Simulation summary

PbYbCuSe3 (space group Cmcm) by HSE06 => calculated smallest direct gap 0.95 eV